* Zn₄Ta₂O₉ (space group #165): r2SCAN 1D u_rms(Zn) at 298 K 0.088 Å, 1D u_rms(Ta) at 298 K 0.064 Å, 1D u_rms(O) at 298 K 0.082 Å
* Ca2MnFeO5 (space group Pnma): r²SCAN+U 1D u_rms(Ca) at 298 K 0.086 Å, 1D u_rms(Mn) at 298 K 0.066 Å, 1D u_rms(Fe) at 298 K 0.072 Å, 1D u_rms(O) at 298 K 0.089 Å
* MgCuAl₂ (space group #63): r2SCAN 1D u_rms(Mg) at 298 K 0.109 Å, 1D u_rms(Cu) at 298 K 0.082 Å, 1D u_rms(Al) at 298 K 0.085 Å
* MgCu2-type SrAl2 (space group Fd-3m): r2SCAN 1D u_rms(Sr) at 298 K 0.089 Å, 1D u_rms(Al) at 298 K 0.099 Å
* Mg2CdO3 (space group Cc): r2SCAN 1D u_rms(Mg) at 298 K 0.083 Å, 1D u_rms(Cd) at 298 K 0.094 Å, 1D u_rms(O) at 298 K 0.087 Å
* Zn₂Ga₂O₅ (space group #160): r2SCAN 1D u_rms(Zn) at 298 K 0.080 Å, 1D u_rms(Ga) at 298 K 0.071 Å, 1D u_rms(O) at 298 K 0.078 Å
* Rb2Cu(H2P2O7)2·2H2O (space group P-1): r2SCAN 1D u_rms(Rb) at 298 K 0.166 Å, 1D u_rms(Cu) at 298 K 0.123 Å, 1D u_rms(H) at 298 K 0.189 Å, 1D u_rms(P) at 298 K 0.121 Å, 1D u_rms(O) at 298 K 0.153 Å
* KH3Cl4 (space group R-3c): r2SCAN 1D u_rms(K) at 298 K 0.222 Å, 1D u_rms(H) at 298 K 0.249 Å, 1D u_rms(Cl) at 298 K 0.238 Å
* AgCuInGaTe₄ (space group #82): r²SCAN+rVV10 1D u_rms(Ag) at 298 K 0.158 Å, 1D u_rms(Cu) at 298 K 0.141 Å, 1D u_rms(In) at 298 K 0.125 Å, 1D u_rms(Ga) at 298 K 0.118 Å, 1D u_rms(Te) at 298 K 0.117 Å
* K3LiSi4 (space group Pnma): r2SCAN 1D u_rms(K) at 298 K 0.182 Å, 1D u_rms(Li) at 298 K 0.183 Å, 1D u_rms(Si) at 298 K 0.146 Å
* Ba₂Ni₃O₈ (space group #12): r²SCAN+U 1D u_rms(Ba) at 298 K 0.085 Å, 1D u_rms(Ni) at 298 K 0.067 Å, 1D u_rms(O) at 298 K 0.087 Å
* Zn₄P₆ON₁₂ (space group #217): r2SCAN 1D u_rms(Zn) at 298 K 0.072 Å, 1D u_rms(P) at 298 K 0.052 Å, 1D u_rms(O) at 298 K 0.072 Å, 1D u_rms(N) at 298 K 0.065 Å
* lithium tetrabromogallate (LiGaBr₄) (space group #14): r²SCAN+rVV10 1D u_rms(Li) at 298 K 0.211 Å, 1D u_rms(Ga) at 298 K 0.145 Å, 1D u_rms(Br) at 298 K 0.165 Å
* monoclinic hafnium tetrafluoride: r2SCAN 1D u_rms(Hf) at 298 K 0.053 Å, 1D u_rms(F) at 298 K 0.103 Å
* CsTbCdSe₃ (space group #63): r²SCAN+rVV10 1D u_rms(Cs) at 298 K 0.155 Å, 1D u_rms(Tb) at 298 K 0.104 Å, 1D u_rms(Cd) at 298 K 0.120 Å, 1D u_rms(Se) at 298 K 0.109 Å
* strontium zinc oxide (SrZnO₂) (space group #62): r2SCAN 1D u_rms(Sr) at 298 K 0.079 Å, 1D u_rms(Zn) at 298 K 0.077 Å, 1D u_rms(O) at 298 K 0.087 Å
* NaCl-type lithium bromide: r2SCAN 1D u_rms(Li) at 298 K 0.184 Å, 1D u_rms(Br) at 298 K 0.126 Å
* InCrO3 (space group R-3): r²SCAN+U 1D u_rms(In) at 298 K 0.062 Å, 1D u_rms(Cr) at 298 K 0.055 Å, 1D u_rms(O) at 298 K 0.069 Å
* PrMgPt (space group #189): r2SCAN 1D u_rms(Pr) at 298 K 0.097 Å, 1D u_rms(Mg) at 298 K 0.105 Å, 1D u_rms(Pt) at 298 K 0.101 Å
* BaAg2Sn2 (space group I4/mmm): r2SCAN 1D u_rms(Ba) at 298 K 0.114 Å, 1D u_rms(Ag) at 298 K 0.161 Å, 1D u_rms(Sn) at 298 K 0.140 Å
* SrAg₂Se₂ (space group #164): r²SCAN+rVV10 1D u_rms(Ag) at 298 K 0.151 Å, 1D u_rms(Sr) at 298 K 0.107 Å, 1D u_rms(Se) at 298 K 0.108 Å
* MnPtSb (space group F-43m): r2SCAN 1D u_rms(Mn) at 298 K 0.089 Å, 1D u_rms(Pt) at 298 K 0.084 Å, 1D u_rms(Sb) at 298 K 0.079 Å
* CsCl-type nickel monosilicide: r2SCAN 1D u_rms(Ni) at 298 K 0.112 Å, 1D u_rms(Si) at 298 K 0.099 Å
* La₂FeSbO₇ (space group #74): r²SCAN+U 1D u_rms(La) at 298 K 0.081 Å, 1D u_rms(Fe) at 298 K 0.070 Å, 1D u_rms(Sb) at 298 K 0.052 Å, 1D u_rms(O) at 298 K 0.078 Å